Computed values

hydroxyl-terminated wurtzite ZnO(0001) with bridging OH at a surface density of 5.6 nm⁻², surface Zn atom (bonded to 3 O, and to O of the adsorbate; 1.3 Å below the adsorbate-free surface's top heavy atom) beside intact adsorbed hexafluoroacetylacetone (enol), coverage 0.92 per nm² / r2SCAN ΔSCF on r2SCAN+rVV10 geometries (remark: its lab check passed, but had no case like this; the slab has an unscreened polarization field; a bond of the surface opens) / core-hole screening contribution to the Zn 2p3/2 BE shift relative to the substrate signal: 0.33 eV